polar orthorhombic (Pca21) Hf0.5Zr0.5O2 with Mg on 3.12% of the cation sites, compensating vacancies on 1.56% of the O sites and uncompensated vacancies on 3.12% of the O sites, stress-free, one quasi-random Zr16Hf15MgO61 cell
functional: r2SCAN+rVV10
unit-cell volume per cation site: 33.29 Å^3
mean polar off-site displacement of the anion sublattice from fluorite: 0.270 Å

CN⁻ + C2H fragmentation channel in DEA to gaseous HC3N, parent molecule: cyanoacetylene
functional: r2SCAN-D4//ωB97X-D3(BJ)
remark: not checked against measurements
thermodynamic threshold energy at 0 K: 2.79 eV

bare Mo(110) surface, reaction [C6H17N2Si]* + Mo(NtBu)2(NMe2)2 → NMe2* + [C6H17N2Si]Mo(NtBu)2(NMe2)* (Mo(NtBu)2(NMe2)2 = bis(tert-butylimido)bis(dimethylamido)molybdenum) at a full inhibitor layer of bis(dimethylamino)dimethylsilane (bound by SiMe2(NMe2)2 → SiC6H17N2* + ½ H2; 2.0 per nm²), 10 Pa gas pressure, 1.54 nm² cell
functional: transition-state theory on optB88-vdW//r2SCAN+rVV10
remark: not checked against measurements; a higher saddle may lie on the way; from a constrained structure, not a true saddle; with estimated vibrations
Arrhenius parameter Ea for the rate constant from the adsorbed state at 250 °C: 3.33 eV
log10 of the rate constant from the adsorbed state in s⁻¹ at 250 °C: -22.6
log10(k_rev/s⁻¹) at 250 °C: -3.1
log10 of the reactive sticking coefficient at 250 °C: -33.5

pristine am-InGaZnO4 surface, N atom (bonded to 2 C and Si, and to Zn of the surface) of intact adsorbed SiMe3(NMe2), adsorbed at an areal density of 0.86/nm²
functional: r2SCAN on r2SCAN+rVV10 geometries
remark: one small patch, and a learned potential made the glass
ground-state QTAIM charge of N: -1.46 e
Bader charge on N in the core-hole state, including the charge of the hole: -1.30 e
ΔN_Bader of the adsorbate (core-hole state minus ground state, overestimates charge transfer): 0.21